[LAK ΔSCF on r²SCAN geometries] non-crystalline Ga-Zn oxide of metal composition Ga:Zn = 5:1, Ga atom (neighbours O at 1.81, 1.85 and 1.85 Å; H at 1.62 Å; nearest metal Ga at 3.09 Å; 1.62 Å from the defect) at an O vacancy holding two H (charge 0; as two H on metals; the missing O was bonded to 3 Ga; nearest metals Ga at 1.8 Å, Ga at 2.1 Å, Ga at 2.2 Å, Ga at 3.1 Å and Zn at 3.4 Å) (remark: not checked against measurements; a learned potential made the glass): core-level Ga 2p binding-energy shift (relative to its element's mean in the defect-free film) = -0.22 eV
[PBEsol ΔSCF on HSE06 geometries] SiO2 on the polar faces of GaN, Ga atom (bonded to 2 N at 2.14 to 2.17 Å with an angle of 96°; 2.3 Å from the defect's centre; 0.2 Å into the GaN from the interface at the Ga face (0001) of GaN) at an N vacancy (charge -1; 1.3 Å into the GaN from the interface at the Ga face (0001) of GaN) in a stack (remark: atoms' shifts narrowly missed their lab check; one small model of the interface; atoms move off their sites): core-level Ga 2p binding-energy shift (relative to the same atom without the defect) = -1.80 eV, initial-state part of the Ga 2p shift (relative to the same atom without the defect) = -1.68 eV, final-state (screening) part of the Ga 2p shift (relative to the same atom without the defect) = -0.12 eV
[HSE06 ΔSCF on r²SCAN geometries] amorphous 1:2:1 indium-gallium-zinc oxide, Ga atom (neighbours O at 1.85, 1.89, 1.92, 2.03 and 2.30 Å; nearest metal Ga at 2.92 Å), defect-free, quenched sample 8 (remark: not checked against measurements; a learned potential made the glass): core-level Ga 2p binding-energy shift (relative to its element's mean in the defect-free film) = 0.28 eV
[HSE06 ΔSCF on r²SCAN geometries] amorphous 2:3:1 indium-gallium-zinc oxide, Ga atom (neighbours O at 1.84, 1.86, 1.87 and 1.94 Å; H at 1.89 Å; nearest metal In at 3.02 Å; 1.89 Å from the defect) at interstitial H (charge -1; as H on metal; nearest metals Ga at 1.9 Å, Ga at 2.0 Å, In at 2.0 Å, Zn at 2.6 Å and In at 3.3 Å) (remark: not checked against measurements; a learned potential made the glass; usually not the lowest form at this charge; without the cell's charged background, about 0.2 eV higher per unit of positive charge): core-level Ga 2p binding-energy shift (relative to its element's mean in the defect-free film) = 0.02 eV
[LAK ΔSCF on r²SCAN geometries] non-crystalline In-Ga oxide of metal composition In:Ga = 3:1, Ga atom (neighbours O at 1.80, 1.84, 1.84 and 1.94 Å; nearest metal Ga at 3.29 Å; 2.43 Å from the defect) at interstitial H (charge +1; as a hydroxyl; nearest metals Ga at 2.4 Å, In at 2.6 Å, In at 2.7 Å, In at 3.4 Å and In at 3.6 Å) (remark: not checked against measurements; a learned potential made the glass; without the cell's charged background, about 0.2 eV higher per unit of positive charge): core-level Ga 2p binding-energy shift (relative to its element's mean in the defect-free film) = 0.71 eV
[LAK ΔSCF on r²SCAN geometries] non-crystalline In-Ga oxide of metal composition In:Ga = 1:5, Ga atom (neighbours O at 1.90, 1.94, 1.95, 2.17 and 2.33 Å; H at 1.58 Å; nearest metal Ga at 2.96 Å; 1.58 Å from the defect) at an O vacancy holding one H (charge -1; as H on metal; the missing O was bonded to 4 Ga; nearest metals Ga at 1.4 Å, Ga at 1.8 Å, Ga at 2.3 Å, Ga at 2.5 Å and Ga at 3.3 Å) (remark: not checked against measurements; a learned potential made the glass; it may ionize in a larger cell; metals trap two of the electrons, and in HSE06 such forms are almost never as stable as charge +1; without the cell's charged background, about 0.2 eV higher per unit of positive charge): core-level Ga 2p binding-energy shift (relative to its element's mean in the defect-free film) = -0.90 eV
[r²SCAN ΔSCF] amorphous In-Ga oxide (In:Ga = 1:1), Ga atom (with a share of the trapped electrons; neighbours O at 1.89, 1.91 and 1.93 Å; nearest metal Ga at 2.58 Å; 1.56 Å from the defect) at an O vacancy holding one H (charge -1; as H on metal; the missing O was bonded to 1 In and 2 Ga; nearest metals Ga at 1.6 Å, Ga at 1.6 Å, In at 2.3 Å, In at 3.4 Å and Ga at 3.6 Å) (remark: not checked against measurements; a learned potential made the glass; metals trap two of the electrons, and in HSE06 such forms are almost never as stable as charge +1; without the cell's charged background, about 0.2 eV higher per unit of positive charge): core-level Ga 2p binding-energy shift (relative to its element's mean in the defect-free film) = -0.26 eV
[HSE06 ΔSCF on r²SCAN geometries] zinc-blende GaP (F4̄3m), nitrogen–oxygen complex (N_P–O_P), charge -1, atom: Ga with 1 O at 2.02 Å, 2 P at 2.43 to 2.46 Å and 1 Ga at 2.62 Å, 2.0 Å from the defect (remark: such values missed their lab check, which had only other elements; one k-point can split like atoms by about 0.3 eV): core-level Ga 2p binding-energy shift (relative to the perfect crystal) = -0.35 eV
[HSE06 ΔSCF on r²SCAN geometries] amorphous Ga-Zn oxide (Ga:Zn = 2:1), Ga atom (with a share of the trapped electrons; neighbours O at 1.84, 1.92 and 1.99 Å; nearest metal Ga at 2.52 Å; 3.95 Å from the defect) at interstitial H (charge -1; as a hydroxyl; nearest metals Ga at 2.4 Å, Ga at 2.5 Å, Ga at 2.6 Å, Ga at 2.8 Å and Zn at 3.0 Å) (remark: not checked against measurements; a learned potential made the glass; metals trap two of the electrons; includes a lasting rearrangement of the glass; without the cell's charged background, about 0.2 eV higher per unit of positive charge): core-level Ga 2p binding-energy shift (relative to its element's mean in the defect-free film) = -0.31 eV
[r²SCAN ΔSCF] non-crystalline Ga-Zn oxide of metal composition Ga:Zn = 1:1, nearest metal to an H on metal at an O vacancy holding two H (charge 0) (remark: not checked against measurements; a learned potential made the glass; some sites include a lasting rearrangement of the glass): core-level Ga 2p binding-energy shift (relative to its element's mean in the defect-free film, mean over 9 sites where that is Ga) = -0.01 eV, core-level Ga 2p binding-energy shift (relative to its element's mean in the defect-free film, lowest of 9 sites where that is Ga) = -0.59 eV, core-level Ga 2p binding-energy shift (relative to its element's mean in the defect-free film, highest of 9 sites where that is Ga) = 0.37 eV, scatter (1σ) of the core-level Ga 2p binding-energy shift (over 9 sites where that is Ga) = 0.34 eV, core-level Ga 2p binding-energy shift (relative to its element's mean in the defect-free film, mean over the 6 sites where it's bonded to 3 O and 1 H) = -0.13 eV, core-level Ga 2p binding-energy shift (relative to its element's mean in the defect-free film, mean over the 3 sites where it's bonded to 4 O and 1 H) = 0.23 eV
[r²SCAN ΔSCF] 2H-AlN, gallium–gallium complex (Ga_Al–Ga_Al), charge 0, atom: Ga with 4 N at 1.94 to 1.95 Å, part of the defect (remark: such values missed their lab check, which had only other elements): core-level Ga 2p binding-energy shift (relative to Ga on Al's site at charge 0) = -0.04 eV, initial-state part of the Ga 2p shift (relative to Ga on Al's site at charge 0) = -0.04 eV, final-state (screening) part of the Ga 2p shift (relative to Ga on Al's site at charge 0) = 0.00 eV
[HSE06 ΔSCF on r²SCAN geometries] non-crystalline In-Ga oxide of metal composition In:Ga = 2:1, Ga atom (neighbours O at 1.82, 1.87, 1.95, 2.02 and 2.13 Å; nearest metal In at 3.03 Å), defect-free, quenched sample 8 (remark: not checked against measurements; a learned potential made the glass): core-level Ga 2p binding-energy shift (relative to its element's mean in the defect-free film) = -0.17 eV
[LAK ΔSCF on r²SCAN geometries] amorphous Ga₂O₃, Ga atom (neighbours O at 1.86, 1.95, 1.97 and 2.09 Å; H at 1.65 Å; nearest metal Ga at 2.95 Å; 1.65 Å from the defect) at an O vacancy holding one H (charge +1; as H on metal; the missing O was bonded to 3 Ga; nearest metals Ga at 1.9 Å, Ga at 2.1 Å, Ga at 2.1 Å, Ga at 3.0 Å and Ga at 3.2 Å) (remark: not checked against measurements; a learned potential made the glass; without the cell's charged background, about 0.2 eV higher per unit of positive charge): core-level Ga 2p binding-energy shift (relative to its element's mean in the defect-free film) = -0.08 eV
[HSE06 ΔSCF on r²SCAN geometries] MgO (Fm-3m), B on Mg's site next to Ga on Mg's site, charge +2, atom: Ga with 6 O at 1.98 to 2.10 Å, part of the defect (remark: such values missed their lab check, which had only other elements): core-level Ga 2p binding-energy shift (relative to Ga on Mg's site at charge +1) = 0.05 eV
[r²SCAN ΔSCF on HSE06 geometries] Al₂O₃-covered In₀.₅Ga₀.₅As(110), Ga atom (bonded to 1 F at 1.92 Å and 3 As at 2.43 to 2.57 Å; bonded to the added F; 1.4 Å into the In0.5Ga0.5As from the interface) at an As dangling bond (backed by two Ga and one In) with added F (charge -2; 1.7 Å into the In0.5Ga0.5As from the interface) in a stack (remark: atoms' shifts narrowly missed their lab check; one small model of the interface; the alloy is an ordered stand-in; the passivant doesn't stay bonded at the defect; the defect has rebonded away from its first site): core-level Ga 2p binding-energy shift (relative to the mean line inside the In0.5Ga0.5As without the defect) = -0.40 eV
[r²SCAN ΔSCF] non-crystalline In-Ga oxide of metal composition In:Ga = 1:2, Ga atom (neighbours O at 1.83, 1.87, 1.89 and 2.24 Å; H at 1.72 Å; nearest metal Ga at 2.85 Å; 1.72 Å from the defect) at an O vacancy holding one H (charge -1; as H on metal; the missing O was bonded to 1 In and 3 Ga; nearest metals Ga at 1.7 Å, Ga at 1.9 Å, Ga at 2.2 Å, In at 2.5 Å and Ga at 3.4 Å) (remark: not checked against measurements; a learned potential made the glass; it may ionize in a larger cell; metals trap two of the electrons, and in HSE06 such forms are almost never as stable as charge +1; without the cell's charged background, about 0.2 eV higher per unit of positive charge): core-level Ga 2p binding-energy shift (relative to its element's mean in the defect-free film) = -0.09 eV
[PBEsol ΔSCF on HSE06 geometries] bilayer of a-HfO₂ on top of a-InGaZn₄O₇, Ga atom (bonded to 3 O at 1.76 to 1.80 Å; 1.8 Å from the defect's centre; 2.7 Å into the amorphous InGaZn4O7 from the interface) at an O vacancy (charge +2; 2.0 Å into the amorphous InGaZn4O7 from the interface) in a stack (remark: atoms' shifts narrowly missed their lab check; one small model of the interface; includes a wider rearrangement of the stack; atoms move off their sites): core-level Ga 2p binding-energy shift (relative to the mean line inside the amorphous InGaZn4O7 without the defect) = 0.57 eV, initial-state part of the Ga 2p shift (relative to the mean line inside the amorphous InGaZn4O7 without the defect) = 0.66 eV, final-state (screening) part of the Ga 2p shift (relative to the mean line inside the amorphous InGaZn4O7 without the defect) = -0.09 eV
[HSE06 ΔSCF on r²SCAN geometries] a-InGaZnO₄ (cooling rate 3 K/ps), Ga atom (neighbours O at 1.87, 1.91, 1.92 and 1.99 Å; H at 1.80 Å; nearest metal Zn at 2.84 Å; 1.8 Å from the defect) at interstitial H (charge -1; as H on metal; nearest metals Ga at 1.8 Å, In at 1.9 Å, Ga at 2.6 Å, In at 2.8 Å and Zn at 3.5 Å) (remark: not checked against measurements; a learned potential made the glass; usually not the lowest form at this charge; includes a lasting rearrangement of the glass; without the cell's charged background, about 0.2 eV higher per unit of positive charge): core-level Ga 2p binding-energy shift (relative to its element's mean in the defect-free film) = -0.17 eV
[r²SCAN ΔSCF] amorphous 1:4:1 indium-gallium-zinc oxide, Ga atom (with a share of the trapped electrons; neighbours O at 1.88, 1.94, 1.96 and 2.03 Å; nearest metal Ga at 2.57 Å; 4.29 Å from the defect) at interstitial H (charge -1; as a hydroxyl; nearest metals Ga at 2.4 Å, In at 2.4 Å, Ga at 2.5 Å, Zn at 2.6 Å and Ga at 2.7 Å) (remark: not checked against measurements; a learned potential made the glass; metals trap two of the electrons, and in HSE06 such forms are almost never as stable as charge +1; without the cell's charged background, about 0.2 eV higher per unit of positive charge): core-level Ga 2p binding-energy shift (relative to its element's mean in the defect-free film) = 0.06 eV